DFT results

[DFT-r2SCAN] K2TlTaSe4 in I-42m, No. 121, biaxially strained by -3.6% in the (001) plane, cell otherwise fixed: strain energy = 12.81 meV/atom, average in-plane normal stress (+ tensile, − compressive) = -1.945 GPa
[MACE-MPA-0 (machine-learned potential)] copper germanium sulfide in Imm2, No. 44, under uniaxial strain of -0.75% in the [010] direction: strain energy = 0.302 meV/atom, uniaxial normal stress (compression negative) = -0.684 GPa
[DFT-r2SCAN] AgPS in Pnma, No. 62, under biaxial strain of +1.2% in the (001) plane: strain energy = 1.516 meV/atom, average in-plane normal stress (+ tensile, − compressive) = 0.954 GPa
[TM] BaSr2ZnSi2O8 in P-3m1, No. 164, biaxially strained by -2.25% in the (11-20) plane, cell otherwise fixed: strain energy = 14.22 meV/atom, average in-plane normal stress (+ tensile, − compressive) = -7.459 GPa
[DFT-HSE06] CuGePS in R3m, No. 160, [1-100]–[11-20] shear strain: +2.25%: strain energy = 1.453 meV/atom, shear stress component = 1.088 GPa
[PET-OMat-S (machine-learned potential)] BaSr3SbBr5 in Imm2, No. 44, under biaxial strain of -1.6% in the (010) plane: strain energy = 2.983 meV/atom, average in-plane normal stress (+ tensile, − compressive) = -0.782 GPa
[PET-MAD-S 1.6 (machine-learned potential)] zirconium germanate in I41/amd, No. 141, biaxially strained by +1% in the (001) plane, cell otherwise fixed: strain energy = 3.128 meV/atom, average in-plane normal stress (+ tensile, − compressive) = 4.135 GPa
[PET-OMat-S (machine-learned potential)] WO3 in P4/nmm, +3% shear strain between [001] and [110]: strain energy = 3.053 meV/atom, shear stress component = 2.075 GPa
[GFN1-xTB (tight binding)] platinum, under biaxial strain of +0.75% in the (111) plane: strain energy = -1.263 meV/atom, average in-plane normal stress (+ tensile, − compressive) = -0.841 GPa
[PET-MAD-S 1.6+D3(BJ) (machine-learned potential)] CsRbCd2P2 in P4mm, No. 99, under biaxial strain of -0.8% in the (001) plane: strain energy = 0.653 meV/atom, average in-plane normal stress (+ tensile, − compressive) = -0.494 GPa
[LDA+U] infinite-layer LaNiO2, under biaxial strain of -1.6% in the (001) plane (remark: doubtful): strain energy = 8.187 meV/atom, average in-plane normal stress (+ tensile, − compressive) = -6.803 GPa
[r2SCAN+rVV10] SrLaAuSTe2 in Cmcm, +0.8% biaxial strain in the (001) plane: strain energy = 1.090 meV/atom, average in-plane normal stress (+ tensile, − compressive) = 0.746 GPa
[r2SCAN+D3(BJ)] gamma′-gallium(II) selenide, under biaxial strain of -3% in the (0001) plane: strain energy = 18.69 meV/atom, average in-plane normal stress (+ tensile, − compressive) = -4.212 GPa
[SOGGA11] IGZO in R3m, No. 160, biaxially strained by +1% in the (10-10) plane, cell otherwise fixed: strain energy = 1.723 meV/atom, average in-plane normal stress (+ tensile, − compressive) = 3.075 GPa
[DFT-PBEsol] barium aluminum niobate in Fm-3m, No. 225, uniaxially strained by +3% along [111], zero transverse strain: strain energy = 11.41 meV/atom, uniaxial normal stress (compression negative) = 9.474 GPa
[PET-OMat-S+D3(BJ) (machine-learned potential)] GaAl2N3 in I-4m2, No. 119, biaxially strained by -3% in the (001) plane, cell otherwise fixed: strain energy = 27.88 meV/atom, average in-plane normal stress (+ tensile, − compressive) = -14.71 GPa